Simulation summary

Formula; Symmetry; System; Method; Remark; Result
hexagonal-diamond germanium; P6_3/mmc, No. 194; +2% uniaxial strain parallel to [1-100]; Tersoff (force field); -; "strain energy 3.976 meV/atom; longitudinal stress in uniaxial tension (+) or compression (−) 2.805 GPa"
BaLaAuO4; I4mm, No. 107; -; PBEsol; -; formation energy per atom -1.96 eV/atom
BaScZn2Ge2; P-3m1; -; MACE-MPA-0 (machine-learned potential); -; "elastic tensor component C44 37.67 GPa; Poisson's ratio (Voigt–Reuss–Hill average) 0.246; polycrystalline longitudinal sound velocity 4.092 km/s; polycrystalline transverse sound velocity 2.376 km/s; elastic-constant Debye temperature TD 278.6 K"
AlNb2C2; Immm; on the lattice of ZrNb2C2; MACE-MPA-0 (machine-learned potential); -; frequency of the lowest Γ-point optical mode (negative values denote imaginary frequencies) -156.6 1/cm
La2AsSb; P4/mmm, No. 123; -; LDA; -; atomic volume 30.6 Å³ per atom
L12 Mg3In; -; -; SG4; -; frequency of the lowest Γ-point optical mode (negative values denote imaginary frequencies) 129.9 1/cm
Pt6AuMn; Fm-3m, No. 225; -; r2SCAN; not the ground state; "density ρ 19.10 g/cc; mean nearest-neighbour (NN) spacing 2.796 Å; unit-cell parameter a 7.909 Å; mean distance d_avg of the 12 nearest atoms from the Mn site 2.796 Å"
Cd5OS4; I-4m2, No. 119; -; LDA; doubtful: it includes the strain energy of another functional's geometry; formation energy per atom -0.74 eV/atom
La2GeSi; Amm2, No. 38; -; PBEsol; -; formation energy per atom -0.81 eV/atom
MoSi2C3; I-4m2; -; MS-B86bl; -; D(E) averaged from about 0.2 eV below to about 0.2 eV above EF 0.510 states/eV per atom
La2Tl2SSe3; P3m1, No. 156; -; PBEsol; -; static dielectric constant 21.2
AuSnSb2; Cmmm, No. 65; pressurized to 2 GPa; PBEsol; -; "longest Au bond length in the first coordination shell 2.919 Å; dilatation ΔV/V -2.614 %"
LuTiSn; P4/nmm; -; PBEsol; -; "frequency of the lowest Γ-point optical mode (negative values denote imaginary frequencies) 67.94 1/cm; ρab (phonon-limited, 300 K) 38.48 μΩ·cm; phonon-limited resistivity along the c axis at 300 K 101.0 μΩ·cm; electron-phonon coupling strength λ 0.270; electron mean free path at 300 K 4.532 nm"
La2HfZrGe2; C2/m, No. 12; -; HSE06; -; atomic volume 25.5 Å³ per atom
Ba2Y2LiAg3; I4mm, No. 107; -; r2SCAN; -; frequency of the lowest Γ-point optical mode (negative values denote imaginary frequencies) 46.32 1/cm
Ir2Ni2GeSi; P4mm, No. 99; -; PBEsol; -; "bulk resistivity × MFP, basal plane 12.56 10⁻¹⁶ Ω m²; out-of-plane (c-axis) ρλ product 9.934 10⁻¹⁶ Ω m²; Poisson's ratio (Voigt–Reuss–Hill average) 0.389; polycrystalline longitudinal sound velocity 4.978 km/s; polycrystalline transverse sound velocity 2.124 km/s; elastic-constant Debye temperature TD 307.1 K"